Formula	Symmetry	System	Theory	Heat of solution of Ne on C's site [eV]	Heat of solution of Ne on C's site at saturation [eV]	Change of volume by one atom of Ne on C's site [Å³]
TiV₂C	Cmcm	isolated Ne impurity	r2SCAN	6.52	6.52	9.2